{"formula": "(001) face of bare monoclinic HfO2", "case": "ordered monolayer of the carboxylic acid C7H5F9O2 (R-COOH → RCOO* + H*, R = 1H,1H,2H,2H-perfluorohexyl, H* on a surface anion), areal density 1.9 nm⁻², 1-molecule supercell", "xc": "BEEF-vdW on rev-vdW-DF2 geometries", "remark": "this kind of calculation missed its lab check; such changes were mostly too negative; the surface may rebuild to a lower form; includes a rearrangement of the surface", "vacuum level shift ΔE_vac on coating, excluding band bending [eV]": -0.19}
{"formula": "H-passivated Si(110) surface with one H per top-layer Si", "case": "ordered monolayer of the alkene C10H20 (Si-H* + R-CH=CH2 → Si-CH2CH2R*, R = octyl), areal density 4.79 nm⁻², 2-molecule supercell", "xc": "optB88-vdW on rev-vdW-DF2 geometries", "remark": "this kind of calculation missed its lab check; such changes were mostly too negative", "vacuum level shift ΔE_vac on coating, excluding band bending [eV]": -0.74}
{"formula": "bare GaN(10-10) surface", "case": "ordered monolayer of the amine C10H6F17N (R-NH2 → RNH2*, R = 1H,1H,2H,2H-perfluorodecyl), areal density 2.43 nm⁻², 2-molecule supercell", "xc": "r2SCAN+rVV10 on rev-vdW-DF2 geometries", "remark": "this kind of calculation missed its lab check; such changes were mostly too negative; protons moved, so the layer isn't quite the equation's product", "vacuum level shift ΔE_vac on coating, excluding band bending [eV]": 0.16}
{"formula": "pristine Pd(111)", "case": "ordered monolayer of the thiol C10H5F17S (R-SH → RS* + ½ H2, R = 1H,1H,2H,2H-perfluorodecyl), areal density 2.54 nm⁻², 1-molecule supercell", "xc": "r2SCAN+rVV10 on rev-vdW-DF2 geometries", "remark": "this kind of calculation missed its lab check; r2SCAN+rVV10's magnetism here may be an artefact; such changes were mostly too negative", "work function difference (coated minus uncoated) [eV]": -0.24}
{"formula": "bare Pt(111)", "case": "ordered monolayer of the phosphonic acid C2H7O3P (R-PO(OH)2 → RPO3H* + ½ H2, R = ethyl), 5 molecules per nm², 1 per cell", "xc": "optB88-vdW on rev-vdW-DF2 geometries", "remark": "this kind of calculation missed its lab check; such changes were mostly too negative; noisy by about 0.05 eV; includes a rearrangement of the surface", "work function difference (coated minus uncoated) [eV]": -2.35}
{"formula": "uncoated wurtzite-phase ZnO (10-10)", "case": "ordered monolayer of the alcohol C8H18O (R-OH → RO* + H*, R = octyl, H* on a surface anion), areal density 4.47 nm⁻², 3-molecule supercell", "xc": "rev-vdW-DF2", "remark": "this kind of calculation missed its lab check; such changes were mostly too negative; protons moved, so the layer isn't quite the equation's product", "vacuum level shift ΔE_vac on coating, excluding band bending [eV]": -1.00}
{"formula": "(001) face of bare monoclinic ZrO2", "case": "ordered monolayer of the phosphonic acid C6H7O3P (R-PO(OH)2 → RPO3H* + H*, R = phenyl, H* on a surface anion), areal density 2.48 nm⁻², 2-molecule supercell", "xc": "BEEF-vdW on rev-vdW-DF2 geometries", "remark": "this kind of calculation missed its lab check; such changes were mostly too negative; the surface may rebuild to a lower form; protons moved, so the layer isn't quite the equation's product; includes a rearrangement of the surface", "vacuum level shift ΔE_vac on coating, excluding band bending [eV]": -1.89}
{"formula": "bare Al(111)", "case": "ordered monolayer of the carboxylic acid C3H6O2 (R-COOH → RCOO* + ½ H2, R = ethyl), 3.63 molecules per nm², 1 per cell", "xc": "optB88-vdW on rev-vdW-DF2 geometries", "remark": "this kind of calculation missed its lab check; such changes were mostly too negative; noisy by about 0.05 eV; a thicker slab binds a little more weakly", "work function difference (coated minus uncoated) [eV]": -1.58}
{"formula": "H-covered diamond(111) with one H per top C site", "case": "ordered monolayer of the alkene C12H7F17 (C-H* + R-CH=CH2 → C-CH2CH2R*, R = 1H,1H,2H,2H-perfluorodecyl), areal density 2.61 nm⁻², 1-molecule supercell", "xc": "rev-vdW-DF2", "remark": "this kind of calculation missed its lab check; such changes were mostly too negative", "vacuum level shift ΔE_vac on coating, excluding band bending [eV]": 0.28}
{"formula": "bare AlN(10-10)", "case": "ordered monolayer of the amine C12H27N (R-NH2 → RNH2*, R = dodecyl), 4.32 molecules per nm², 2 per cell", "xc": "rev-vdW-DF2", "remark": "this kind of calculation missed its lab check; such changes were mostly too negative; protons moved, so the layer isn't quite the equation's product", "vacuum level shift ΔE_vac on coating, excluding band bending [eV]": -0.64}
{"formula": "pristine Ir(111)", "case": "ordered monolayer of the phosphonic acid C11H25O4P (R-PO(OH)2 → RPO3H* + ½ H2, R = 11-hydroxyundecyl), areal density 5.24 nm⁻², 1-molecule supercell", "xc": "BEEF-vdW on rev-vdW-DF2 geometries", "remark": "this kind of calculation missed its lab check; such changes were mostly too negative", "work function difference (coated minus uncoated) [eV]": -2.17}
{"formula": "bare hexagonal La2O3(0001)", "case": "ordered monolayer of the phosphonic acid C18H39O3P (R-PO(OH)2 → RPO3H* + H*, R = octadecyl, H* on a surface anion), 2.99 molecules per nm², 2 per cell", "xc": "optB88-vdW on rev-vdW-DF2 geometries", "remark": "this kind of calculation missed its lab check; such changes were mostly too negative; protons moved, so the layer isn't quite the equation's product; includes a rearrangement of the surface", "vacuum level shift ΔE_vac on coating, excluding band bending [eV]": -0.52}
{"formula": "pristine Co(0001)", "case": "ordered monolayer of the phosphonic acid C18H39O3P (R-PO(OH)2 → RPO3H* + ½ H2, R = octadecyl), areal density 3.81 nm⁻², 1-molecule supercell", "xc": "r2SCAN+rVV10 on rev-vdW-DF2 geometries", "remark": "this kind of calculation missed its lab check; such changes were mostly too negative", "work function difference (coated minus uncoated) [eV]": -1.58}
{"formula": "bare CoSi2(111), ending in a Si-Co-Si trilayer", "case": "ordered monolayer of the thiol C12H26S (R-SH → RS* + ½ H2, R = dodecyl), areal density 3.28 nm⁻², 2-molecule supercell", "xc": "r2SCAN+rVV10 on rev-vdW-DF2 geometries", "remark": "this kind of calculation missed its lab check; such changes were mostly too negative", "work function difference (coated minus uncoated) [eV]": -1.65}
{"formula": "bare rutile TiO2(110)", "case": "ordered monolayer of the phosphonic acid C12H11O3P (R-PO(OH)2 → RPO3H* + H*, R = biphenyl-4-yl, H* on a surface anion), 2.61 molecules per nm², 1 per cell", "xc": "rev-vdW-DF2", "remark": "this kind of calculation missed its lab check; sensitive to the slab's thickness; such changes were mostly too negative", "vacuum level shift ΔE_vac on coating, excluding band bending [eV]": -1.22}
{"formula": "bare RuAl(110) surface", "case": "ordered monolayer of the carboxylic acid C12H22O2 (R-COOH → RCOO* + ½ H2, R = undec-10-enyl), areal density 3.19 nm⁻², 2-molecule supercell", "xc": "BEEF-vdW on rev-vdW-DF2 geometries", "remark": "this kind of calculation missed its lab check; r2SCAN+rVV10's magnetism here may be an artefact; such changes were mostly too negative", "work function difference (coated minus uncoated) [eV]": -0.68}
{"formula": "bare Ag(111)", "case": "ordered monolayer of the phosphonic acid C4H11O3P (R-PO(OH)2 → RPO3* + H2, R = butyl), 4.63 molecules per nm², 1 per cell", "xc": "r2SCAN+rVV10 on rev-vdW-DF2 geometries", "remark": "this kind of calculation missed its lab check; such changes were mostly too negative", "work function difference (coated minus uncoated) [eV]": 0.68}
{"formula": "bare tetragonal SrTiO3(001), SrO-ended", "case": "ordered monolayer of the amine C4H11N (R-NH2 → RNH2*, R = butyl), areal density 3.3 nm⁻², 1-molecule supercell", "xc": "optB88-vdW on rev-vdW-DF2 geometries", "remark": "this kind of calculation missed its lab check; such changes were mostly too negative", "vacuum level shift ΔE_vac on coating, excluding band bending [eV]": 0.10}
{"formula": "bare Ru(0001)", "case": "ordered monolayer of the carboxylic acid C7H5F9O2 (R-COOH → RCOO* + ½ H2, R = 1H,1H,2H,2H-perfluorohexyl), 3.17 molecules per nm², 2 per cell", "xc": "BEEF-vdW on rev-vdW-DF2 geometries", "remark": "this kind of calculation missed its lab check; such changes were mostly too negative", "work function difference (coated minus uncoated) [eV]": 0.72}
{"formula": "pristine Ta(110)", "case": "ordered monolayer of the alkyne C6H10 (R-C≡CH → RCC* + ½ H2, R = butyl), areal density 3.72 nm⁻², 2-molecule supercell", "xc": "BEEF-vdW on rev-vdW-DF2 geometries", "remark": "this kind of calculation missed its lab check; such changes were mostly too negative", "work function difference (coated minus uncoated) [eV]": -0.82}
{"formula": "bare TiN(100) surface", "case": "ordered monolayer of the carboxylic acid C7HF5O2 (R-COOH → RCOO* + ½ H2, R = pentafluorophenyl), areal density 2.8 nm⁻², 1-molecule supercell", "xc": "optB88-vdW on rev-vdW-DF2 geometries", "remark": "this kind of calculation missed its lab check; such changes were mostly too negative; noisy by about 0.05 eV", "work function difference (coated minus uncoated) [eV]": 1.18}
{"formula": "pristine Ni(111)", "case": "ordered monolayer of the alcohol C8H18O (R-OH → RO* + ½ H2, R = octyl), areal density 4.81 nm⁻², 1-molecule supercell", "xc": "rev-vdW-DF2", "remark": "this kind of calculation missed its lab check; such changes were mostly too negative", "work function difference (coated minus uncoated) [eV]": -2.17}
{"formula": "2×1 reconstruction of Ge(100) with one H at each end of every dimer", "case": "ordered monolayer of the alkene C8H7F9 (Ge-H* + R-CH=CH2 → Ge-CH2CH2R*, R = 1H,1H,2H,2H-perfluorohexyl), areal density 3.13 nm⁻², 2-molecule supercell", "xc": "BEEF-vdW on rev-vdW-DF2 geometries", "remark": "this kind of calculation missed its lab check; such changes were mostly too negative", "vacuum level shift ΔE_vac on coating, excluding band bending [eV]": 0.06}
{"formula": "bare RuO2(110)", "case": "ordered monolayer of the alcohol C4H10O (R-OH → RO* + H*, R = butyl, H* on a surface anion), 3.4 molecules per nm², 2 per cell", "xc": "r2SCAN+rVV10 on rev-vdW-DF2 geometries", "remark": "this kind of calculation missed its lab check; r2SCAN+rVV10's magnetism here may be an artefact; such changes were mostly too negative; without spin, though the layer may be magnetic", "work function difference (coated minus uncoated) [eV]": -0.52}
{"formula": "4H-SiC (0001) bearing a single OH on each uppermost Si atom", "case": "ordered monolayer of the aminosilane C15H35NSi (O-H* + R-SiMe2(NMe2) → O-SiMe2R* + HNMe2, R = undecyl), areal density 2.04 nm⁻², 1-molecule supercell", "xc": "optB88-vdW on rev-vdW-DF2 geometries", "remark": "this kind of calculation missed its lab check; on the hexagonally stacked one of this polytype's two terraces; such changes were mostly too negative; the uncoated slab has two close forms, which differ in work function", "vacuum level shift ΔE_vac on coating, excluding band bending [eV]": 0.04}
{"formula": "bare Mo(110)", "case": "ordered monolayer of the carboxylic acid C12H25NO2 (R-COOH → RCOO* + ½ H2, R = 11-aminoundecyl), 3.58 molecules per nm², 1 per cell", "xc": "optB88-vdW on rev-vdW-DF2 geometries", "remark": "this kind of calculation missed its lab check; such changes were mostly too negative; noisy by about 0.05 eV; a carboxylate has bent over, and binds through its carbon too", "work function difference (coated minus uncoated) [eV]": -1.70}
{"formula": "α-quartz SiO2(0001) with 9.7 geminal silanols per nm²", "case": "ordered monolayer of the aminosilane C10H16F9NSi (O-H* + R-SiMe2(NMe2) → O-SiMe2R* + HNMe2, R = 1H,1H,2H,2H-perfluorohexyl), 3.25 molecules per nm², 2 per cell", "xc": "BEEF-vdW on rev-vdW-DF2 geometries", "remark": "this kind of calculation missed its lab check; such changes were mostly too negative", "vacuum level shift ΔE_vac on coating, excluding band bending [eV]": 0.38}
{"formula": "bare ZrN(100) surface", "case": "ordered monolayer of the carboxylic acid C11H5F17O2 (R-COOH → RCOO* + ½ H2, R = 1H,1H,2H,2H-perfluorodecyl), areal density 2.73 nm⁻², 2-molecule supercell", "xc": "optB88-vdW on rev-vdW-DF2 geometries", "remark": "this kind of calculation missed its lab check; such changes were mostly too negative; noisy by about 0.05 eV", "work function difference (coated minus uncoated) [eV]": 0.74}
{"formula": "pristine Au(111)", "case": "ordered monolayer of the carboxylic acid C13H23F3O2 (R-COOH → RCOO* + ½ H2, R = 12,12,12-trifluorododecyl), areal density 4.58 nm⁻², 1-molecule supercell", "xc": "BEEF-vdW on rev-vdW-DF2 geometries", "remark": "this kind of calculation missed its lab check; such changes were mostly too negative; without the herringbone reconstruction", "work function difference (coated minus uncoated) [eV]": 0.90}
{"formula": "hydroxyl-terminated α-Al2O3(1-102) (4.1 terminal + 4.1 bridging OH per nm²)", "case": "ordered monolayer of the aminosilane C8H21NSi (O-H* + R-SiMe2(NMe2) → O-SiMe2R* + HNMe2, R = butyl), areal density 2.05 nm⁻², 1-molecule supercell", "xc": "BEEF-vdW on rev-vdW-DF2 geometries", "remark": "this kind of calculation missed its lab check; such changes were mostly too negative", "vacuum level shift ΔE_vac on coating, excluding band bending [eV]": 0.20}
{"formula": "pristine Rh(111)", "case": "ordered monolayer of the carboxylic acid C5H10O2 (R-COOH → RCOO* + ½ H2, R = butyl), areal density 4.02 nm⁻², 1-molecule supercell", "xc": "BEEF-vdW on rev-vdW-DF2 geometries", "remark": "this kind of calculation missed its lab check; such changes were mostly too negative", "work function difference (coated minus uncoated) [eV]": -1.38}
{"formula": "bare MgO(100) surface", "case": "ordered monolayer of the carboxylic acid C9H18O2 (R-COOH → RCOO* + H*, R = octyl, H* on a surface anion), areal density 3.25 nm⁻², 2-molecule supercell", "xc": "r2SCAN+rVV10 on rev-vdW-DF2 geometries", "remark": "this kind of calculation missed its lab check; such changes were mostly too negative", "vacuum level shift ΔE_vac on coating, excluding band bending [eV]": 0.77}